Calculated properties

the aqueous cleavage of the Al-O bond of [AlF2(H2O)3-OH2]⁺ by water (microsolvated by 3 additional waters, water exchange in pure water) was studied in r2SCAN-D4/SMD//B3LYP-D4 (remark: this method missed its lab check), where its Gibbs energy of the reactant complex relative to the separated reactants (25 °C) equals -19.5 kJ/mol.

Within B3LYP-D4/C-PCM with no outer waters, [Ag(CH2N5)(OH)]- in aqueous media (linear, singlet, ligand bound by 1 ring N; ligand, in any protonation state: 5-aminotetrazolate) is found to have a O-H bond length of the most positive H of 0.969 Å, a zero-point energy of 168.3 kJ/mol and a coordination number of Ag of 2.

A free-standing 1.06 nm thick (100) film of TiN (Fm-3m) (5 atomic layers, with 5.6 F atoms/nm² adsorbed in an ordered layer on the top face, 300 K, current along [001]) was studied in RPBE on rescaled r2SCAN geometries (remark: not checked against measurements), where its ballistic conductance per width (Fermi level shifted by -0.2 eV) equals 11.9 G₀/nm, its ballistic conductance per width (Fermi level shifted by -0.1 eV) equals 12.2 G₀/nm, its ballistic conductance per width (Fermi level shifted by +0.1 eV) equals 14.1 G₀/nm and its ballistic conductance per width (Fermi level shifted by +0.2 eV) equals 14.5 G₀/nm.

Hf0.5Zr0.5O2:(La,H) in the polar Pca2₁ phase, 3.12% cation-site La and 1.56% anion-site H (σ = 0, Zr16Hf15LaO63H SQS (one configuration), homogeneous P reversal through P4_2/nmc) was studied in HSE06 on r2SCAN+rVV10 geometries (remark: not checked against measurements), where its switching barrier equals 59.7 meV per formula unit.

A freestanding 0.56-nm-diameter nanowire oriented along the [2-1-10] direction of Al3Cu2 (#164) (7 atoms/cell, cell formula Al4Cu3, 300 K, I ∥ wire axis) was studied in PBEsol on rescaled r2SCAN geometries (remark: not checked against measurements), where its ballistic conductance equals 2.65 G₀, its ballistic conductance per cross-sectional area equals 0.828 ×10¹⁵ S/m², its ratio to the bulk's ballistic conductance per area equals 1.43 and its ratio to the bulk's conductivity (at the same constant relaxation time) equals 1.35.

Within HSE06-D3(BJ)//r2SCAN+rVV10 with a ωB97M-V cluster correction, the etch step (*Ge)(*GeH)2Ge(OCH3) + HCl(g) → (*Ge)(*GeH)GeCl(OCH3) + *GeH2 (HCl breaking the Ge-Ge chain bond) on slab of Ge(110) whose top-layer atoms are each capped with one H (in-plane cell area of 1.36 nm²) (remark: r2SCAN+rVV10 missed its lab check on barriers) is found to have an activation barrier (from the adsorbed state) of 2.05 eV, a transition-state energy (relative to the separated reactants) of 1.76 eV and a reverse barrier of 1.26 eV.

Within RPBE ΔSCF on r2SCAN+rVV10 geometries, a Br atom (bonded to 3 Ir of the surface) of reacted TiBr4 (split into Br3Ti (on Ir and O) and Br (on Ir)) on Ir(111), with a quarter layer of O in fcc hollows (2×2) (coverage 0.98 per nm²) (remark: its lab check passed, but had no case like this; other products may be lower) is found to have a core-level Br 3d5/2 binding energy (from the Fermi level, calibrated to one measured line) of 69.09 eV.

Within rev-vdW-DF2, a 5-atom Mg cluster on Si(100)-(2×1), with one H on each dimer atom (lowest form found, unreacted with the surface) (remark: the same calculation in r2SCAN+rVV10 missed its lab check; the intact adatom is only metastable; a larger cell may hold a lower, longer shape; rests on an intact structure that is metastable against reacting with the surface) is found to have a binding energy per atom against isolated adatoms (positive if bound) of 0.17 eV and an energy to detach one atom as an isolated adatom of 0.23 eV.